G0W0@r2SCAN, with the vacuum from r2SCAN predicts that the (100) facet of tin molybdenum oxide SnMoO5 [P-1] has an ionization energy (G0W0) of 9.10 eV and an electron affinity from one-shot GW of 5.23 eV.
band alignment in G0W0 (on r2SCAN's bands) predicts that the (0001) facet of sodium zirconium chloride Na2ZrCl6 [R-3] has an ionization energy (G0W0) of 9.98 eV and a G0W0 electron affinity of the most stable surface of 3.42 eV.
band alignment in G0W0 (on r2SCAN's bands) gives the (11-20) surface of Pb3Mg4TiO12 [R3] an ionization energy (G0W0) of 8.58 eV and a G0W0 electron affinity of the most stable surface of 5.34 eV.
band alignment in G0W0 (on r2SCAN's bands) gives a (100)-oriented PbTeO3 surface [I4mm] an ionization energy (G0W0) of 5.90 eV and a G0W0 electron affinity of the most stable surface of 2.91 eV.